First-principles data

According to DFT-r2SCAN, tetragonal Ca4AsP2 (No. 122) has an absorptive part of the interband relative permittivity at 3 eV of 8.4 and an absorptive part of the interband relative permittivity at 5 eV of 8.6. At the r²SCAN+rVV10 level, monoclinic CePbI6 (No. 15) shows a 5p orbital population per I atom (occupied states) of 5.2 and an iodine 5p band centre (filled states only, valence band top at zero) of -1.37 eV. According to DFT-r2SCAN, tetragonal Zn3Pt12Pd (No. 123) has a theoretical band-gap energy (incl. SOC) of 0.00 eV. According to r²SCAN+rVV10 shifted to the HSE06 gap, monoclinic Ca6As2PCl3 (No. 12) has a refractive index in the long-wavelength limit of 2.35, a high-frequency relative permittivity of 5.50, a n(589 nm) of 2.67, a static electronic birefringence of 0.054, a birefringence at 589 nm of 0.206 and a direct absorption onset at α = 1 μm⁻¹ of 2.28 eV.